DFT results

Task: estimate the evGW0@PBEsol result for Mg2AuAlTe4 in No. 121.
Answer: calculated band gap 2.21 eV

Task: estimate the GW (G0W0 from r2SCAN) result for CO2 in No. 136.
Answer: calculated band gap 10.80 eV

Q: What does r2SCAN+rVV10 give for Sn2GeTe6 in No. 148?
A: The calculated band gap is 0.00 eV.

Q: What does HSE06 give for MnIr3Pd in Imm2 (on the lattice of MnCo3Pd) (remark: doubtful: it relaxed to a cell whose proportions differ from the given one's by over 8%)?
A: The calculated band gap is 0.00 eV.

Task: estimate the r2SCAN result for CuMoFe2Pt4 in No. 123 ((001) in-plane biaxial strain of +0.75%).
Answer: calculated band gap 0.00 eV

Task: estimate the r2SCAN result for AlO in Imm2 (-2% biaxial strain in the (010) plane).
Answer: calculated band gap 2.43 eV

Q: What does HSE06 give for In3As2Sb in No. 71 (+3% equibiaxial strain in (001), other strain components zero)?
A: The calculated band gap is 0.00 eV.

Task: estimate the HISS result for Ba3GeAlSn2 in Imm2 (-3% uniaxial strain along [100]).
Answer: calculated band gap 0.00 eV